Calculated properties

| Compound | Symmetry | System | Functional | Remark | Result |
|---|---|---|---|---|---|
| monoclinic ordered In₀.₄Al₀.₆As | C2 | neutral In antisite on the As site (site 3 of 3), 40-atom supercell | DFT-r2SCAN | doubtful | net spin moment of the cell 2 μB; largest spin moment on one atom 0.167 μB |
| monoclinic TiNbCu₂ | P2/m | - | DFT-r2SCAN | - | density of states within about 0.2 eV of the Fermi level 0.772 states/eV per atom |